Calculated properties

PET-OMAD-S (machine-learned potential) run on In3AlN2SbP (Cm, monoclinic) (remark: doubtful: the cell and its end members may not have kept one structure) finished: E_mix (ref. In3AlN2P2 and In3AlN2Sb2, both Cm) = 25.30 meV atom⁻¹